Calculated properties

r2SCAN+D3(BJ) gives a nanosheet of 1T-niobium(IV) telluride in P-3m1 (4 layers) a vacuum work function of 4.73 eV.
HSE06 gives the ZrPd₂Al₅ (100) surface in I4/mmm (10.2 Å film) an electronic DOS in a window of about ±0.2 eV centered on the Fermi energy of 0.273 states/eV per atom.
PBEsol gives a Mo dopant on a Sc site (Mo_{Sc}) (site 3 of 3) in Sc₅S₆ in C2/m (1 in 15) an electronic DOS in a window of about ±0.4 eV centered on the Fermi energy of 0.373 states/eV per atom.
SOGGA predicts that Rh₆SnPb in Cmmm has an E_f of -0.11 eV per atom.
PBEsol predicts that a neutral Ga vacancy (V_{Ga}) (3-fold site) in Ba₂Sr₃Ga₅Sn in P-6m2 (33-atom cell) has an electronic DOS in a window of about ±0.4 eV centered on the Fermi energy of 0.391 states/eV per atom.
r2SCAN gives BaScAuTe3 in P21/m an average electron effective mass of 0.46 mₑ.
PBEsol predicts that the (101) facet of LaTaO₄ (lanthanum orthotantalate) in I4₁/a (4.9 Å film) has a surface energy σ of 0.90 J/m^2.
HSE06 predicts that alpha-quartz SiO2 in P3221 has a calculated band-gap energy of 7.71 eV. Measurements on SiO2 (P3221) find a band gap of 8.9 eV (hexagonal, direct).